MnW18S35 (#156) was studied in r²SCAN+rVV10, where its energy of formation equals -0.86 eV/atom.